Computed values

According to rSCAN, In3Se2S2 in Imma (remark: doubtful: it includes the strain energy of another functional's geometry) has an alloy formation enthalpy from the Fd-3m parent compounds In3S4 and In3Se4 of 5.772 meV atom⁻¹.